DFT results

crystal, symmetry, case, functional, remark, result
the gas-phase reaction Co(CO)3(NO) → Co(CO)2(NO) + CO, -, -, ωB97M-V//PBE0-D3(BJ), this method missed its lab check; the functionals disagree widely; spin-contaminated, bond dissociation enthalpy at 298 K 116.7 kJ/mol; Gibbs energy of reaction at 298 K and 1 bar 67 kJ/mol; Gibbs energy of reaction at 500 K and 1 bar 32 kJ/mol; Gibbs energy of reaction at 700 K and 1 bar -2 kJ/mol
surface reaction Al(CH3)3_ads → Al(CH3)2_ads + CH3_ads over Ni(111), -, -, RPBE//rev-vdW-DF2, "it probably has a faster way to split; no saddle, as the path falls straight to the products; the top lies below the separated reactants or products", energy of the proposed path's top above the adsorbed reactant -0.01 eV; energy of the proposed path's top relative to the gas-phase reactant -0.17 eV
a-In-Ga-Zn-O with an In:Ga:Zn atomic ratio of 4:2:3, -, -, DFT-r2SCAN, a learned potential made the glass, share of O atoms with coordination number 2 0 %; share of O atoms with coordination number 3 43 %; share of O atoms with coordination number 4 57 %; share of O atoms with coordination number 5 0 %
the gas-phase dissociative ionization e⁻ + SeO2F2 → SeOF2 + O⁺ + 2 e⁻, -, -, ωB97M-V//ωB97X-D3(BJ), not checked against measurements, thermochemical threshold energy at 0 K 15.81 eV
unpassivated β-Si3N4 (10-10) surface, -, "etch step PF3(g) → F (on 1 Si) + PF2 (on 1 N), with the surface's N-Si and N-Si parted (PF3 breaking its P-F bond), 1.32 nm² cell", r2SCAN+rVV10, -, zero-point correction to the adsorption energy before reaction 0.06 eV; zero-point correction to the reaction energy (from the separated reactants to the product) 0.05 eV
the gas-phase dissociation Si(vinyl)Cl2⁻ → SiCl2 + C2H3⁻, -, -, ωB97M-V//ωB97X-D3(BJ), not checked against measurements, dissociation energy at 0 K 3.94 eV
CH2 on Ir(111), -, -, r2SCAN+rVV10//rev-vdW-DF2, "the same calculation in rev-vdW-DF2 missed its lab check; some starts fell apart, so it may be short-lived", formation energy (against CH4(g) and H2(g)) 0.64 eV
the reactant complex of the gas-phase ligand exchange NbI5 + AlCl3 → NbClI4 + AlCl2I, -, singlet, ωB97X-D3(BJ), -, Nb-I distance (bond that the reaction breaks) 2.82 Å; Nb-I Mayer bond order (bond that the reaction breaks) 0.81; Al-Cl distance (bond that the reaction breaks) 2.11 Å; Al-Cl Mayer bond order (bond that the reaction breaks) 1.11; Nb-Cl distance (bond that the reaction forms) 4.35 Å; Nb-Cl Mayer bond order (bond that the reaction forms) 0.02
the aqueous equilibrium [Ru(C2H3N3)(H2O)5]²⁺ ⇌ [Ru(C2H2N3)(H2O)5]⁺ + H⁺, -, "ligand, in any protonation state: 1,2,4-triazole", ωB97M-V/SMD//B3LYP-D4 with no outer waters and a literature proton hydration energy, this method missed its lab check; the method's mean absolute error on like measurements is 4.1 log units, pKa at 25 °C 4.8; standard Gibbs energy of reaction at 25 °C 27.3 kJ/mol
Hf0.5Zr0.5O2:Ce (6.25 cat%) in the monoclinic P21/c phase, -, "clamped to the polar phase's (001) plane at +1% biaxial strain, in its own lowest orientation, one quasi-random Hf15Zr15Ce2O64 cell", DFT (LDA), not checked against measurements, energy relative to the polar Pca21 film -30.2 meV per formula unit
anatase TiO2 with 2 Bi for Ti and 1 O vacancy in 8 formula units, -, "lowest arrangement found, stress-free, space group P-1, the ideal anatase cell's axes a ≤ b, single domain at 0 K and fixed strain", DFT (LDA), the same calculation in r2SCAN+rVV10 missed its lab check; the anatase cell is probably only metastable, lowest principal static permittivity 20.8; middle principal static permittivity 27.1; highest principal static permittivity 57.7
SiCl2(a) → SiCl(a) + Cl(a) on the Ru(0001) surface with a preadsorbed silicon density of 15.7 atoms/nm², -, 1.02 nm² cell, r2SCAN+rVV10//rev-vdW-DF2, the same calculation in rev-vdW-DF2 missed its lab check on clean surfaces' barriers; the layer is metastable, "activation barrier from the adsorbed reactant 0.17 eV; reverse activation barrier from the separately adsorbed products 0.67 eV; energy of the transition state relative to the gas-phase reactant -2.54 eV; energy of the transition state less that on the clean surface, both relative to the gas 1.29 eV"
amorphous InGaZnO4, -, "O atom (bonded to 2 In, 1 Ga and 1 Zn; 3.08 Å from the defect) at an O vacancy holding two H (charge +2; as one H on metal and a hydroxyl; the missing O was bonded to 3 In and 1 Zn; nearest metals In at 2.0 Å, In at 2.3 Å, In at 2.4 Å, Zn at 2.4 Å and Zn at 3.0 Å)", DFT-r2SCAN, such values missed their lab check; a learned potential made the glass, quadrupole coupling C_Q of ¹⁷O -3.04 MHz; field-gradient asymmetry η 0.64
Cu2O, Pn-3m, Mo on Cu's site, DFT-HSE06, -, zero phonon line (electron capture at charge +1) 1.15 eV; relaxation energy (electron capture at charge +1) 0.04 eV; emission peak if radiative (electron capture at charge +1) 1.11 eV; emission width at 300 K (electron capture at charge +1) 0.10 eV
clean Si-Co-Si trilayer-terminated CoSi2(111), -, "C atom (bonded to 3 H and N; one of 6 alike) of intact adsorbed HfCp(NMe2)3, coverage 0.91 per nm²", r2SCAN ΔSCF on r2SCAN+rVV10 geometries, "its lab check passed, but had no case like this", "core-level C 1s binding energy (from the Fermi level, calibrated to one measured line) 285.48 eV"
bare C54 TiSi2(001) surface, -, "inhibitor layer of (dimethylamino)trimethylsilane (bound by SiMe3(NMe2) → SiC3H9* + C2H6N*), 1.57 nm² cell", r2SCAN+rVV10, this method missed its lab check on layers' densities and losses; its electronic state is in doubt; the slab has a lower form, reaction energy per added molecule (from 1.3 to 1.9 per nm²) -0.41 eV
Cu(111) (clean surface), -, "AlCl3 adsorbed on a full inhibitor layer of butanethiol (bound by BuSH → C4H9S* + ½ H2; 6.1 per nm²), less one molecule per cell,, 1.48 nm² cell", transition-state theory on rev-vdW-DF2//r2SCAN+rVV10, "not checked against measurements; the adsorbed precursor has a lower state, perhaps behind a barrier; with estimated vibrations", Arrhenius activation energy of molecular desorption (250 °C) 0.36 eV; log10 of the rate constant of molecular desorption in s⁻¹ (150 °C) 11.7; log10 of the rate constant of molecular desorption in s⁻¹ (250 °C) 12.6
gas-phase reaction Ta(OtBu)5 → Ta(OH)(OtBu)4 + Me2C=CH2, -, -, transition-state theory on PBE0-D3(BJ)//ωB97M-V, not checked against measurements, log10 of the high-pressure rate constant in s⁻¹ (200 °C) -9.0; log10 of the high-pressure rate constant in s⁻¹ (300 °C) -5.0; log10 of the high-pressure rate constant in s⁻¹ (400 °C) -2.2
free pair of neutral zinc and gallium atoms, -, "lowest electronic state found, relative to the separate atoms", scalar-relativistic ωB97M-V, not checked against measurements, interaction energy (1.2 Å apart) 39.85 eV; interaction energy (1.3 Å apart) 25.86 eV; interaction energy (1.4 Å apart) 17.11 eV; interaction energy (1.5 Å apart) 11.27 eV; interaction energy (1.6 Å apart) 7.423 eV; interaction energy (1.8 Å apart) 3.127 eV
gaseous P4, -, name: tetraphosphorus, ωB97X-D3(BJ), -, P-P bond length 2.166 Å
the gas-phase dissociative ionization e⁻ + MoClI → MoI⁺ + Cl + 2 e⁻, -, -, B2GP-PLYP-D3(BJ)//ωB97X-D3(BJ), not checked against measurements, thermochemical threshold energy at 0 K 11.61 eV
hydroxylated (0001) face of hexagonal wurtzite ZnO with OH in bridging positions at 5.6 groups per nm², -, "inhibitor layer of butanethiol (bound by BuSH + OH* → C4H9S* + H2O), 1.44 nm² cell", rev-vdW-DF2//r2SCAN+rVV10, r2SCAN+rVV10 missed its lab check on layers' densities and losses, saturation coverage (until sites run out or further molecules gain over 1.0 eV less than the first) 5.5 molecules per nm²
unsupported (011) nanosheet comprising 10 cationic layers of orthorhombic Pca21-HfO2, -, "polar axis c, bare", r2SCAN+rVV10, not checked against measurements; it may have no barrier to the lower form; only metastable, spacing between cation layers 7 and 8 (counted from the polarization's positive face) 1.684 Å; spacing between cation layers 8 and 9 (counted from the polarization's positive face) 1.970 Å; spacing between cation layers 9 and 10 (counted from the polarization's positive face) 1.482 Å
PF3 adsorbed on δ-Ni2Si(100) (b < a < c setting) with Ni termination, -, -, rev-vdW-DF2, -, shortest bond from adsorbate P to surface Ni 2.07 Å; F-P bond length within the adsorbate 1.58 Å